Computed values

Task: estimate the LDA result for NaGe5 (P-421m) (+1% uniaxial strain along [110]).
Answer: calculated band gap Eg 0.00 eV

Task: estimate the optB86b-vdW result for cubic Li2IrZn (F-43m, #216).
Answer: calculated band gap Eg 0.00 eV

Task: estimate the PBEsol result for Hf3Ta3BC5 (Cm) (+1.6% biaxial strain in the (001) plane, other dimensions held).
Answer: calculated band gap Eg 0.00 eV

Q: What does PBE0 give for rhombohedral Rb2O (R-3m, #166)?
A: The calculated band gap Eg is 1.79 eV.

When unstrained NaBr (NaCl structure, Fm-3m) is measured, the band gap is 7.5 eV (approximate value).
Task: estimate the GW (G0W0 from PBEsol) result for cubic NaBr (Pm-3m, #221) (on the lattice of NaCl).
Answer: calculated band gap Eg 5.65 eV

Task: estimate the HSE06 result for hexagonal TiGe (P63mc, #186) (on the lattice of SnGe).
Answer: calculated band gap Eg 1.06 eV

Task: estimate the PBE result for Ge3C (P3m1) (at 4 GPa).
Answer: calculated band gap Eg 0.00 eV

Q: What does PBE give for Ba2PbTiO6 (Fm-3m)?
A: The calculated band gap Eg is 1.57 eV.

Experiment gives unstrained AlSb (F-43m) a band gap of 1.62 eV (300 K).
Q: What does HSE06@PBE give for wurtzite AlSb (P63mc) (+2.25% biaxial strain in the (0001) plane)?
A: The calculated band gap Eg is 1.21 eV.

Task: estimate the r2SCAN result for smithsonite (ZnCO3) (R-3c) (on the lattice of NiCO3).
Answer: calculated band gap Eg 4.40 eV

Task: estimate the r2SCAN result for rhombohedral ZrWTi2C4 (R-3m, #166) (+3% biaxial strain in the (0001) plane, other dimensions held).
Answer: calculated band gap Eg 0.00 eV

Task: estimate the PBE0@PBE result for Zn5HgSTe5 (Cm).
Answer: calculated band gap Eg 2.06 eV